First-principles data

According to r²SCANh, Pb15Tm8ZnSb8O48 (P1) (remark: 4f moments left out) has a magnetic moment of 0.00 μB per atom.